First-principles data

- pre-reaction complex for the gas-phase abstraction reaction SiH₃N(CH₃)₂ + Cl → SiH₃N(CH₂)(CH₃) + HCl, S = 1/2: PBE0-D3(BJ)//ωB97X-D3(BJ) (remark: not checked against measurements) enthalpy minus the summed enthalpies of the isolated reactants, all at 298 K -96.4 kJ mol⁻¹
- the product complex of the gas-phase protolysis Rh(Me-amd)(CO)2 + HI → RhI(CO)2 + HMe-amd, singlet; HMe-amd: N,N'-dimethylacetamidine, Me-amd: N,N'-dimethylacetamidinate: PW6B95-D3(BJ)//ωB97X-D3(BJ) (remark: not checked against measurements) enthalpy minus the summed enthalpies of the isolated reactants, all at 298 K -165.1 kJ mol⁻¹
- pre-reaction complex of the gas-phase oxidative addition Pt(CH₃)₂ + CH₃OH → PtH(CH₃O)(CH₃)₂, total electron spin 0: PBE0-D3(BJ)//ωB97X-D3(BJ) (remark: not checked against measurements) enthalpy minus the summed enthalpies of the isolated reactants, all at 298 K -55.2 kJ mol⁻¹
- the reactant complex of the gas-phase reaction HfCp2Cl2 + Si(NH2)4 → Hf(NHSi(NH2)3)CpCl2 + CpH, singlet; second reactant: a molecular model of an amino group; surface modeled: silicon nitride: ωB97M-V//ωB97X-D3(BJ) (remark: not checked against measurements) enthalpy minus the summed enthalpies of the isolated reactants, all at 298 K -32.0 kJ mol⁻¹
- the product complex of the gas-phase ligand exchange SiF4 + AlH(CH3)2 → SiHF3 + Al(CH3)2F, singlet: ωB97M-V//ωB97X-D3(BJ) (remark: not checked against measurements) enthalpy minus the summed enthalpies of the isolated reactants, all at 298 K -92.8 kJ mol⁻¹
- post-reaction complex of the ligand exchange RuF₅ + AlH(CH₃)₂ → RuHF₄ + Al(CH₃)₂F in the gas phase, S = 3/2: PBE0-D3(BJ)//ωB97X-D3(BJ) (ωB97X-V for some structures) (remark: not checked against measurements) enthalpy minus the summed enthalpies of the isolated reactants, all at 298 K -441.6 kJ mol⁻¹
- reactant complex of the gas-phase insertion Si(CH3)3(N(CH3)2) + SiH2 → CH3N(CH3)Si(CH3)2SiH2CH3, total electron spin 0: r2SCAN-D4//ωB97X-D3(BJ) (remark: not checked against measurements) enthalpy minus the summed enthalpies of the isolated reactants, all at 298 K -142.3 kJ mol⁻¹
- reactant complex of the gas-phase oxidative addition Rh(acac) + HCl → RhH(acac)Cl, triplet; acac: acetylacetonate: PBE0-D3(BJ)//ωB97X-D3(BJ) (remark: not checked against measurements; a ground state's spin is unsure) enthalpy minus the summed enthalpies of the isolated reactants, all at 298 K -57.8 kJ mol⁻¹
- the reactant complex of the gas-phase protolysis Ir(C2H4)2Cp + HCOOH → Ir(C2H4)2(HCOO) + CpH, singlet: PBE0-D3(BJ)//ωB97X-D3(BJ) (remark: not checked against measurements) enthalpy minus the summed enthalpies of the isolated reactants, all at 298 K -39.5 kJ mol⁻¹
- intermediate of the gas-phase oxidative addition Ru(chd)(CO)2 + H2 → RuH2(chd)(CO)2, singlet, with both the old and the new bonds; chd: 1,3-cyclohexadiene: PW6B95-D3(BJ)//ωB97X-D3(BJ) (remark: not checked against measurements) enthalpy minus the summed enthalpies of the isolated reactants, all at 298 K -60.5 kJ mol⁻¹
- gas-phase ligand-exchange intermediate (reactants MoCl₄ + Al(CH₃)₃, products Mo(CH₃)Cl₃ + Al(CH₃)₂Cl), triplet PES, product bonds already made and reactant bonds still in place: ωB97M-V//ωB97X-D3(BJ) (ωB97X-V for some structures) (remark: not checked against measurements) enthalpy minus the summed enthalpies of the isolated reactants, all at 298 K -85.6 kJ mol⁻¹
- the reactant complex of the gas-phase reaction CH3C(O)OH + cyclo[NHSiH2NHSiH2] → CH3C(O)OSiH2NHSiH2NH2, singlet; second reactant: a molecular model of a silazane ring of two Si; surface modeled: silicon nitride: ωB97M-V//ωB97X-D3(BJ) (remark: not checked against measurements; a structure keeps a stray imaginary mode) enthalpy minus the summed enthalpies of the isolated reactants, all at 298 K -34.2 kJ mol⁻¹
- post-reaction complex of the ligand exchange MoCl₄ + Zn(C₂H₅)₂ → Mo(C₂H₅)Cl₃ + Zn(C₂H₅)Cl in the gas phase, spin triplet: PBE0-D3(BJ)//ωB97X-D3(BJ) (remark: not checked against measurements) enthalpy minus the summed enthalpies of the isolated reactants, all at 298 K -134.5 kJ mol⁻¹
- reactant complex of the gas-phase reaction Hf(CH3O)3Cp + Si(NH2)4 → Hf(CH3O)2(NH2)Cp + Si(NH2)3(OCH3), singlet; second reactant: a molecular model of an amino group; surface modeled: silicon nitride: ωB97M-V//ωB97X-D3(BJ) (remark: not checked against measurements) enthalpy minus the summed enthalpies of the isolated reactants, all at 298 K -59.3 kJ mol⁻¹
- the reactant complex of the gas-phase ligand exchange Ti(N(CH3)2)4 + AlH3 → TiH(N(CH3)2)3 + AlH2(N(CH3)2), singlet: PBE0-D3(BJ)//ωB97X-D3(BJ) (remark: not checked against measurements) enthalpy minus the summed enthalpies of the isolated reactants, all at 298 K -135.2 kJ mol⁻¹
- the reactant complex of the gas-phase ligand exchange SiH2Cl2 + AlI3 → SiHCl2I + AlHI2, singlet: r2SCAN-D4//ωB97X-D3(BJ) (remark: not checked against measurements) enthalpy minus the summed enthalpies of the isolated reactants, all at 298 K -28.3 kJ mol⁻¹
- intermediate of the gas-phase ligand exchange Ni(CH2CHCH2)Cp + AlCl3 → NiCpCl + Al(CH2CHCH2)Cl2, on the singlet surface, new bonds made with the old ones still present: PW6B95-D3(BJ)//ωB97X-D3(BJ) (remark: not checked against measurements; spin-contaminated) enthalpy minus the summed enthalpies of the isolated reactants, all at 298 K -88.0 kJ mol⁻¹
- the reactant complex of the gas-phase protolysis TiF4 + N2H4 → Ti(NH2NH)F3 + HF, singlet: ωB97M-V//ωB97X-D3(BJ) (remark: not checked against measurements) enthalpy minus the summed enthalpies of the isolated reactants, all at 298 K -79.7 kJ mol⁻¹
- post-reactive complex for Ni(CH₂CHCH₂)₂ + Si₂H₆ → Ni(CH₂CHCH₂)(SiH₃) + SiH₃CH₂CHCH₂ (silylation, gas phase), total electron spin 0: r2SCAN-D4//ωB97X-D3(BJ) (remark: not checked against measurements) enthalpy minus the summed enthalpies of the isolated reactants, all at 298 K -56.7 kJ mol⁻¹
- the reactant complex of the gas-phase oxidative addition Ru(cymene) + H2O → RuH(cymene)(OH), triplet; cymene: p-cymene: r2SCAN-D4//ωB97X-D3(BJ) (ωB97X-V for some structures) (remark: not checked against measurements) enthalpy minus the summed enthalpies of the isolated reactants, all at 298 K -61.7 kJ mol⁻¹
- complex formed between MoO₂Br₂ and Si(NH₂)(OSiH₃)₃ in the gas phase before they react to yield MoO₂(NH₂)Br and SiBr(OSiH₃)₃, singlet; second reactant: a molecular model of an amino group on oxide; surface modeled: silicon oxynitride: PBE0-D3(BJ)//ωB97X-D3(BJ) (remark: not checked against measurements) enthalpy minus the summed enthalpies of the isolated reactants, all at 298 K -76.8 kJ mol⁻¹
- the reactant complex of the gas-phase reaction Al(CH3CH(CH3)O)(CH3)2 + cyclo[OSiH2OSiH2OSiH2OSiH2] → Al(OSiH2OSiH2OSiH2OSiH2OCH(CH3)2)(CH3)2, singlet; second reactant: a molecular model of a siloxane ring of four Si; surface modeled: silica: r2SCAN-D4//ωB97X-D3(BJ) (remark: not checked against measurements) enthalpy minus the summed enthalpies of the isolated reactants, all at 298 K -70.4 kJ mol⁻¹
- complex formed between HfI₄ and SiF(OSiH₃)₃ in the gas phase before they react to yield HfFI₃ and SiI(OSiH₃)₃, singlet; second reactant: a molecular model of a fluoride; surface modeled: silica: r2SCAN-D4//ωB97X-D3(BJ) (remark: not checked against measurements) enthalpy minus the summed enthalpies of the isolated reactants, all at 298 K -22.4 kJ mol⁻¹
- post-reaction complex of the ligand exchange BBr₃ + AlH₃ → BHBr₂ + AlH₂Br in the gas phase, total electron spin 0: r2SCAN-D4//ωB97X-D3(BJ) (remark: not checked against measurements) enthalpy minus the summed enthalpies of the isolated reactants, all at 298 K -224.4 kJ mol⁻¹
- reactant complex of the gas-phase reaction Zr(N(CH3)2)4 + SiH3NHSiH3 → Zr(N(SiH3)2)(N(CH3)2)3 + HN(CH3)2, singlet; second reactant: a molecular model of an imide bridge; surface modeled: silicon nitride: PW6B95-D3(BJ)//ωB97X-D3(BJ) (remark: not checked against measurements) enthalpy minus the summed enthalpies of the isolated reactants, all at 298 K -47.0 kJ mol⁻¹
- product complex of the gas-phase reaction Hf(CH3O)(MeCp)2(CH3) + Si(NH2)4 → Hf(CH3O)(MeCp)2(NH2) + Si(CH3)(NH2)3, singlet; second reactant: a molecular model of an amino group; surface modeled: silicon nitride: r2SCAN-D4//ωB97X-D3(BJ) (remark: not checked against measurements) enthalpy minus the summed enthalpies of the isolated reactants, all at 298 K -46.4 kJ mol⁻¹
- gas-phase ligand-exchange intermediate (reactants MoCl₄ + AlH₃, products MoHCl₃ + AlH₂Cl), triplet PES, product bonds already made and reactant bonds still in place: r2SCAN-D4//ωB97X-D3(BJ) (remark: not checked against measurements) enthalpy minus the summed enthalpies of the isolated reactants, all at 298 K -115.6 kJ mol⁻¹
- post-reaction complex of the ligand exchange InCl₃ + AlH(CH₃)₂ → InHCl₂ + Al(CH₃)₂Cl in the gas phase, total electron spin 0: r2SCAN-D4//ωB97X-D3(BJ) (remark: not checked against measurements) enthalpy minus the summed enthalpies of the isolated reactants, all at 298 K -215.4 kJ mol⁻¹
- the product complex of the gas-phase silylation SiH3N(CH3)2 + SiHCl3 → SiH3SiCl3 + HN(CH3)2, singlet: r2SCAN-D4//ωB97X-D3(BJ) (remark: not checked against measurements) enthalpy minus the summed enthalpies of the isolated reactants, all at 298 K 13.5 kJ mol⁻¹
- gas-phase RuCl₂(CO)₃···BH₃ adduct formed prior to ligand exchange to RuHCl(CO)₃ and BH₂Cl, total electron spin 0: r2SCAN-D4//ωB97X-D3(BJ) (remark: not checked against measurements) enthalpy minus the summed enthalpies of the isolated reactants, all at 298 K -50.2 kJ mol⁻¹
- gas-phase CuCl···Si₂H₆ adduct formed prior to ligand exchange to CuH and SiH₃SiH₂Cl, total electron spin 0: r2SCAN-D4//ωB97X-D3(BJ) (remark: not checked against measurements) enthalpy minus the summed enthalpies of the isolated reactants, all at 298 K -141.1 kJ mol⁻¹
- product complex of the gas-phase silylation Ru(acac)2(CO)2 + SiH4 → Ru(SiH3)(acac)(CO)2 + Hacac, singlet; Hacac: acetylacetone (enol), acac: acetylacetonate: PW6B95-D3(BJ)//ωB97X-D3(BJ) (remark: not checked against measurements) enthalpy minus the summed enthalpies of the isolated reactants, all at 298 K -26.4 kJ mol⁻¹